crystal, symmetry, system, functional, calculated electronic band gap [eV], expt.
m-HfO2, -, -, HSE06@PBE, 5.88, band gap 5.8 eV (monoclinic)
CdSn5Te6, "C2/m, no. 12", +2% isotropic strain within the (001) plane, DFT-r2SCAN, 0.00, -
InAl5As3Sb3, P3m1, -, DFT-HSE06, 1.04, -
ZnCd4S4Se, "P1, no. 1", -, sX-LDA, 1.75, -
C18H10Cl2N2O4, "P2_1/c, no. 14", -, vdW-DF-cx, 0.00, -
GaAl2P3, "Cc, no. 9", uniaxial [100] strain of +2%, DFT-PBEsol, 1.37, -
V4O9, "Pnma, no. 62", "+1.5% strain along the [010] axis, no transverse cell relaxation", DFT-r2SCAN, 0.00, -
Co2Ni2SnGe, Pmc21, -, DFT-r2SCAN, 0.00, -
IrPtNi2Al4, R-3m, -, HISS+SOC, 0.00, -
RhPdNi2Si2, "P4mm, no. 99", -, SCAN, 0.00, -
LiLa2O3H, "Immm, no. 71", "[100], [010] shear strain component = +4.5%", DD-RSH-CAM, 3.81, -
NbReSe4, "Pm, no. 6", -, HSE06+D3(BJ), 1.10, -
Sc3Ni2Zn, "P4/mmm, no. 123", -, DFT-HSE06, 0.00, -
MgTa2S4, "Imm2, no. 44", -, TPSSh, 0.59, -
Ca2Ir2Al7Cd, "P2/m, no. 10", -, DFT-HSE06, 0.00, -
CsRb4CuSb2, "R-3m, no. 166", -, DFT-HSE06, 1.34, -
Cs2LiScCl6, Fm-3m, -, GW (G₀W₀@r2SCAN), 7.11, -
C28H20N2O2S2, "P2_1/c, no. 14", -, HSE06+D3(BJ), 1.78, -
Hf4TiMo, "Amm2, no. 38", 2 GPa, DFT-HSE06, 0.00, -
SrCa7Ni4, "P1, no. 1", -, DFT-HSE06, 0.00, -
PbMnC2O6, "R-3m, no. 166", -, DFT-HSE06, 2.97, -
C16H24Br4CuN2, "C2, no. 5", in the C16H24Cl4CuN2 lattice, HSE06+D3, 2.25, -
Al2B3N5, "I-4m2, no. 119", -, DFT-HSE06, 3.81, -
Sn2ZrS4Te2, P-3m1, -1.5% uniaxial strain along [11-20], rev-vdW-DF2, 0.00, -